Simulation summary

BaCuAgSb2 (space group P4/nmm), (100) surface, ending in BaCuAgSb2 over BaCuAgSb2
functional: r2SCAN+rVV10
surface formation energy: 0.82 J/m^2

AgF(111) slab (space group Pm3̄m, no. 221), top layer half a layer of Ag, then F
functional: r2SCAN
surface formation energy: 0.52 J/m^2